| Crystal | Symmetry | System | Method | Result |
|---|---|---|---|---|
| Al4Au4Pd3 | Immm | 197Au Mössbauer spectroscopy | DFT (r2SCAN) | gold quadrupole splitting Δ -2.09 mm/s; principal component of the electric field gradient at the gold site -18.8 ×10²¹ V/m²; asymmetry parameter η of the Au EFG tensor 0.53 |
| ε-Ag3Sn | Pmmn | - | DFT (r2SCAN) | width of the hyperbolic frequency range 0.00 eV |
| In0.4375Al0.5625As0.5625P0.4375/InP on GaP0.4375Sb0.5625(001) | - | - | HSE06 + spin-orbit coupling | conduction-band edge of InP above that of In0.4375Al0.5625As0.5625P0.4375 -0.513 eV; calculated energy gap of In0.4375Al0.5625As0.5625P0.4375 1.961 eV |
| GaAu2Mg3Y3 | P-62m | 197Au Mössbauer spectroscopy | DFT (r2SCAN) | gold quadrupole splitting Δ 1.96 mm/s; principal component of the electric field gradient at the gold site 18.5 ×10²¹ V/m²; asymmetry parameter η of the Au EFG tensor 0.00 |
| Pt4Pd4Nb | I4/mmm | - | DFT (r2SCAN) | principal component of the electric field gradient at the platinum site -8.89 ×10²¹ V/m²; asymmetry parameter η of the Pt EFG tensor 0.11 |
| FeO2F2 | P-1 | - | r2SCAN+U+rVV10 | electron effective mass parallel to the layers 8.6 m0; m_e* (DOS) 13 m0; effective conduction band density of states (300 K) 1.2e+21 per cm³; spacing of the two lowest conduction bands in the spin channel of the CBM 0.04 eV; effective hole mass 36 m0; effective hole mass in the layer plane 27 m0 |
| AlAu6Ca12 | Im-3 | - | DFT (r2SCAN) | Au quadrupolar coupling magnitude 259 MHz; highest nuclear quadrupole resonance frequency of gold 134 MHz |
| GaPtSr | Pnma | - | DFT (r2SCAN) | principal component of the electric field gradient at the platinum site 16.5 ×10²¹ V/m²; asymmetry parameter η of the Pt EFG tensor 0.06 |